HfRb2ClBr5 in No. 107 / HSE06 hybrid DFT / calculated maximum bandgap in the neighbourhood of the Fermi energy 4.355 eV / calculated energy separation between the highest filled and lowest empty states 4.355 eV
PtRu6(0001) surface in No. 166, 15.4 Å film / HSE12s / DOS within ~0.2 eV of EF 0.868 states/eV per atom
NpB6 in P4/mmm, neutral B vacancy (site 1 of 2), 28-atom cell / DFT (PBEsol) / average outward displacement of the defect's nearest neighbors -0.304 Å / max. displacement of host atoms 0.768 Å
K4H3F in I4/mmm, (100) surface, 13.7 Å film / rMS-RPBEl / ionization energy 3.77 eV
Ni2CoV3(110) surface in No. 123, 3.5 Å film / HSE06 hybrid DFT / workfunction 4.24 eV
Ni6TiGe in No. 123, neutral nickel vacancy (next to 4 Ge and 8 Ni), 32-atom cell, from the pure elements / DFT (PBEsol) / defect formation energy 1.26 eV
Ni3W(0001) surface in No. 194, 4.2 Å film / SevenNet-0 (machine-learned potential) / specific surface energy 2.21 J m-2
tetragonal TiZn2O4, copper replacing zinc (6-fold site), 1 in 8 / DFT (PBEsol) / cell spin magnetic moment 1 μB / maximum atom-resolved spin moment 0.594 μB
Ta4Rh3 in P6/mmm / AM05 / DOS within ~0.4 eV of EF 0.776 states/eV per atom
NaLiMnBr4 in I-4 / r2SCAN meta-GGA / calculated density 2.969 g/cm³ / ⟨dNN⟩ 2.559 Å / mean bond length at the Br site for 3-fold coordination 2.631 Å
Pt2HfS3Se3 in No. 8 / r2SCAN+rVV10 (remark: doubtful: it includes the strain energy of another functional's geometry) / formation energy per atom -0.83 eV/atom
Zn6Au3La2 in No. 157, neutral zinc vacancy (8-fold site), 33-atom cell / BEEF-vdW / DOS within ~0.4 eV of EF 0.627 states/eV per atom
Ga3NP2(100) surface in No. 119, 5.5 Å film / HSE06 hybrid DFT / spectral absorptance of the suspended film at a wavelength of 589 nm 1.314 % / spectral absorptance of the suspended film at a wavelength of 193 nm 14.79 %
NiYSiN(100) surface in No. 129, 7.2 Å film / r2SCAN meta-GGA / ⟨dNN⟩ 2.008 Å / height difference between the highest and lowest nuclei in the film 5.798 Å / shortest interatomic contact 1.744 Å
IrNi3Se8 in P-3m1, sheet, 1 layer / DFT (PBEsol) / workfunction 5.06 eV
Sb4STe5 in C2/m, sheet, 2 layers / rVV10 / cleavage energy Ecl 0.43 J m-2
Al2Co3W(110) surface in No. 123, 3.9 Å film / optPBE-vdW (remark: doubtful: it includes the strain energy of another functional's geometry) / specific surface energy 2.50 J m-2
TaGe2 in No. 151, neutral germanium vacancy, 27-atom cell / DFT (PBEsol) / average outward displacement of the defect's nearest neighbors -0.040 Å / max. displacement of host atoms 0.192 Å
Al3Ga4ZnSr2 in No. 115, neutral aluminum vacancy (5-fold site), 30-atom cell / DFT (PBEsol) / DOS within ~0.4 eV of EF 0.324 states/eV per atom
FeNb2B2 in No. 127, neutral antisite iron on the niobium sublattice, 30-atom cell / r2SCAN+rVV10 / DOS within ~0.4 eV of EF 0.386 states/eV per atom / spin polarization ratio near the Fermi energy 10.17 % / cell spin magnetic moment 14.99 μB / maximum atom-resolved spin moment 2.796 μB
K2RbCs3Sb2(11-20) surface in No. 156, 12.3 Å film / DFT (PBEsol) / ⟨dNN⟩ 3.624 Å / height difference between the highest and lowest nuclei in the film 9.960 Å / shortest interatomic contact 3.350 Å
WSi3C4 in No. 42 / r2SCAN+rVV10 (remark: doubtful: the cells may be in different spin or electronic states, so their differences needn't come from the stated change) / DOS within ~0.4 eV of EF 0.499 states/eV per atom
Pd5Au2Ag in Pbam, neutral Pd vacancy (site 3 of 3), 32-atom cell / optB88-vdW / DOS within ~0.4 eV of EF 1.124 states/eV per atom
W4NbZr in No. 216, neutral antisite niobium on the tungsten sublattice, 24-atom cell / MS2 / DOS within ~0.4 eV of EF 0.521 states/eV per atom
V2Hf3S10 in No. 12 / r2SCAN+D3(BJ) / DOS within ~0.4 eV of EF 0.332 states/eV per atom / spin polarization ratio near the Fermi energy 75.89 % / maximum atom-resolved spin moment 1.094 μB
SnPtPd in No. 11 / DFT (PBEsol) / V/N 17.1 Å³/atom
D019 Ti3Sn in P63/mmc, Mn substituting for Sn, 25% Mn / r2SCAN meta-GGA / spin polarization ratio near the Fermi energy 1.53 % / cell spin magnetic moment 4.205 μB / maximum atom-resolved spin moment 4.005 μB
CdBeGe2P4 in No. 82, copper replacing cadmium, 1 in 5 / r2SCAN meta-GGA / calculated maximum bandgap in the neighbourhood of the Fermi energy 1.181 eV / calculated energy separation between the highest filled and lowest empty states 0.000 eV
CuTi5Sb2 in No. 15, neutral titanium vacancy (15-fold site), 32-atom cell, from the pure elements / DFT (PBEsol) / defect formation energy 2.20 eV
Ga2Ca2O5 in No. 46, lead replacing calcium, 1 in 8 / HSE06 hybrid DFT / ΔE_sub 4.90 eV
MoMg3O6 in No. 146, antimony replacing magnesium (site 1 of 3), 1 in 21 / MS-B86bl (remark: doubtful: it includes the strain energy of another functional's geometry) / ΔE_sub 4.37 eV
HfSc3Zn2Al6 in R3m / PET-OMAD-S (machine-learned potential) / V/N 17.1 Å³/atom